Q: What does DFT (PBEsol) give for NaSbO2 [R-3m, No. 166]?
A: The bulk modulus B is 79 GPa.